Calculated properties

At the LDA level, a (110) film of YInBi2 (about 9 Å thick) shows a WF of 4.05 eV.
According to GAM, I_Br in a sheet of C3NH5Br (1 out of 4) (remark: doubtful) has an E_vac − E_CBM of 3.10 eV.
At the HISS+SOC level, the (100) surface plane of monoclinic Cd2MgSe3 (C2/m, no. 12) (slab thickness = 11.8 Å) shows an E_vac − E_CBM of 3.94 eV.
According to vdW-DF2, Sb_Si (next to 4 Hf and 4 Si) in monoclinic HfSi2 (C2/c, no. 15) (1 out of 20) has a density of electronic states g(E) within roughly 0.4 eV on either side of the Fermi level of 0.308 states/eV per atom.